DFT results

HISS predicts that a near-interface dangling-bond defect on a Si atom bonded to three other Si atoms, in La-doped HfO2/SiO2 on (001) silicon (0.7 Å into the Si from interface 1, the upper (001) face of Si against SiO2, Fermi level at the VBM of Si, against H2 molecules) (remark: one site in one model; not checked against measurements) has a formation energy of the defect in charge state +1 relative to the same site passivated by hydrogen of 1.01 eV, a formation energy of the defect in charge state 0 relative to the same site passivated by hydrogen of 1.15 eV and a formation energy of the defect in charge state -1 relative to the same site passivated by hydrogen of 2.37 eV.

HSE06 predicts that a Si dangling bond (backed by three Si, a model of the Pb1 centre) near the interface of SiO2 on Si(001), model 3 (1.1 Å from interface 1 into Si, Fermi energy at the Si VBM, chemical potential from H2 molecules) (remark: one site in one model; not checked against measurements) has a formation energy of the defect in charge state +1 relative to the same site passivated by hydrogen of 0.93 eV, a formation energy of the defect in charge state 0 relative to the same site passivated by hydrogen of 1.05 eV and a formation energy of the defect in charge state -1 relative to the same site passivated by hydrogen of 2.13 eV.